Simulation summary

Task: estimate the DFT (PBEsol) result for neutral Cᵢ in Ag₂GaAl₆ [C2/m] (27-atom cell, μ_i = μ_i(pure element)).
Answer: formation energy 1.33 eV

Task: estimate the HSE06 hybrid DFT result for a neutral Si vacancy (9-fold site) in BaPd6Si4 [P-6m2] (33-atom cell, from the pure elements) (remark: doubtful: it includes the strain energy of another functional's geometry).
Answer: formation energy 1.80 eV

Q: What does r2SCAN+SOC give for neutral v_Ga (5-fold site) in Ba₂MgGa₃Al₄ [P4̄m2] (30-atom cell, μ_i = μ_i(pure element)) (remark: doubtful: it includes the strain energy of another functional's geometry)?
A: The formation energy is 2.12 eV.

Task: estimate the r2SCAN+D3(BJ) result for a neutral Ga vacancy (site 6 of 8) in Ga8TeSe6S [P3m1] (48-atom cell, from the pure elements).
Answer: formation energy 1.52 eV

Task: estimate the vdW-DF3-opt2 result for neutral v_Mo in ScMo₂Al₄ [I4/mmm] (28-atom cell, μ_i = μ_i(pure element)) (remark: doubtful: it includes the strain energy of another functional's geometry).
Answer: formation energy 1.86 eV

Q: What does r2SCAN meta-GGA give for neutral v_Ga (site 1 of 3) in GaAlAsSb [Pmm2] (24-atom cell, μ_i = μ_i(pure element))?
A: The formation energy is 0.46 eV.

Q: What does DFT-LDA give for a neutral Ag-on-Te antisite (site 2 of 2) in ScAgTe2 [P2/m] (32-atom cell, from the pure elements) (remark: doubtful: it includes the strain energy of another functional's geometry)?
A: The formation energy is 2.29 eV.

Task: estimate the r2SCAN+SOC result for neutral v_Se (site 6 of 7) in W₃MoSSe₇ [Pm] (24-atom cell, μ_i = μ_i(pure element)) (remark: doubtful: it includes the strain energy of another functional's geometry).
Answer: formation energy 2.91 eV

Q: What does PET-OMat-S (machine-learned potential) give for neutral v_Ir (site 2 of 7) in Fe₃Ir₁₃ [Amm2] (iridium-rich, 32 atoms/cell)?
A: The formation energy is 1.94 eV.

Q: What does GAM give for neutral Sr_Sn (5-fold site) in Sr₂Au₄AgSn₃ [P4̄m2] (30-atom cell, μ_i = μ_i(pure element)) (remark: doubtful: it includes the strain energy of another functional's geometry)?
A: The formation energy is 0.98 eV.

Task: estimate the r2SCAN meta-GGA result for neutral S_Mn (site 1 of 2) in MnBi₂S₄ [C2/m] (28-atom cell, μ_i = μ_i(pure element)) (remark: not the ground state).
Answer: formation energy 3.89 eV

Q: What does r2SCAN meta-GGA give for neutral Y_Sb in K₂YSbTe₄ [P2/m] (32-atom cell, μ_i = μ_i(pure element))?
A: The formation energy is -4.29 eV.

Task: estimate the MACE-MPA-0 (machine-learned potential) result for a neutral Au vacancy (next to 2 O) in AuO [C2/c] (32-atom cell, O-rich).
Answer: formation energy 0.50 eV

Q: What does r2SCAN+SOC give for neutral v_N (next to 2 Hf and 4 Ti) in HfTi₄C₂N₃ [C2/m] (30-atom cell, μ_i = μ_i(pure element)) (remark: doubtful: it includes the strain energy of another functional's geometry)?
A: The formation energy is 3.16 eV.

Task: estimate the vdW-DF2 result for neutral As_In in La₅In₂As [I4/mcm] (32-atom cell, μ_i = μ_i(pure element)) (remark: doubtful: it includes the strain energy of another functional's geometry).
Answer: formation energy -1.81 eV

Task: estimate the MACE-MPA-0 (machine-learned potential) result for a neutral Al-on-W antisite in WFe4Al [F-43m] (24-atom cell, from the pure elements).
Answer: formation energy -0.19 eV

Q: What does HSE06 hybrid DFT give for neutral v_Se (site 2 of 3) in WSn₃S₅Se₃ [Cm] (24-atom cell, μ_i = μ_i(pure element)) (remark: doubtful: it includes the strain energy of another functional's geometry)?
A: The formation energy is -0.95 eV.

Q: What does r2SCAN meta-GGA give for a neutral Bi-on-Ca antisite in CaCuBi [P31m] (27-atom cell, from the pure elements)?
A: The formation energy is 3.32 eV.

Task: estimate the rVV10 result for neutral v_Ga (site 2 of 4) in Ga₂TeSe [P1̄] (32-atom cell, μ_i = μ_i(pure element)) (remark: doubtful).
Answer: formation energy 1.70 eV

Q: What does DFT (PBEsol) give for neutral v_La (next to 1 Ge and 5 Se) in La₅GeSe₄ [I4/m] (30-atom cell, μ_i = μ_i(pure element))?
A: The formation energy is 3.07 eV.

Q: What does SevenNet-l3i5 (machine-learned potential) give for neutral v_Ti (site 1 of 2) in CaTi₄O₈ [R3̄m] (26-atom cell, μ_i = μ_i(pure element))?
A: The formation energy is 6.62 eV.

Task: estimate the DFT (PBEsol) result for neutral Hᵢ in Mg₄Pt₂Ag [R3̄m] (28-atom cell, μ_i = μ_i(pure element)).
Answer: formation energy -0.14 eV

Task: estimate the HSE06 hybrid DFT result for neutral Ruᵢ in Y₆RuSb₂ [P6̄2m] (27-atom cell, μ_i = μ_i(pure element)) (remark: doubtful: it includes the strain energy of another functional's geometry).
Answer: formation energy 0.17 eV

Task: estimate the r2SCAN meta-GGA result for neutral v_P (site 1 of 6) in Nb₄AsP₃ [Pm] (32-atom cell, μ_i = μ_i(pure element)).
Answer: formation energy 4.37 eV

Q: What does r2SCAN meta-GGA give for neutral Ta_Ir in TaIrCu₄ [F4̄3m] (24-atom cell, μ_i = μ_i(pure element))?
A: The formation energy is 1.84 eV.

Task: estimate the DFT (PBEsol) result for neutral v_Al (site 2 of 2) in Ir₅GaAl₄ [P4/mmm] (40-atom cell, μ_i = μ_i(pure element)) (remark: doubtful).
Answer: formation energy 1.87 eV

Task: estimate the WC result for neutral v_As (8-fold site) in RbZn₄As₃ [P4/mmm] (32-atom cell, μ_i = μ_i(pure element)) (remark: doubtful: it includes the strain energy of another functional's geometry).
Answer: formation energy 1.98 eV

Task: estimate the PET-OMat-S (machine-learned potential) result for neutral v_Y in LaYBiTe [R3m] (52-atom cell, μ_i = μ_i(pure element)).
Answer: formation energy 1.69 eV

Task: estimate the r2SCAN+D3(BJ) result for neutral v_Mo (site 1 of 2) in BaMo₆Te₆ [P6̄] (26-atom cell, μ_i = μ_i(pure element)).
Answer: formation energy 2.37 eV

Task: estimate the PET-MAD-S 1.6 (machine-learned potential) result for a neutral N interstitial in PdAu3Cu2In3 [P-62m] (27-atom cell, from the pure elements).
Answer: formation energy 2.01 eV

Q: What does r2SCAN+D4 give for a neutral As vacancy in K2AuAsS4 [P21/m] (32-atom cell, from the pure elements)?
A: The formation energy is 2.24 eV.

Q: What does r2SCAN meta-GGA give for neutral Ca_As (9-fold site) in CaMn₆As₄ [P6̄m2] (33-atom cell, μ_i = μ_i(pure element)) (remark: not the ground state)?
A: The formation energy is 4.55 eV.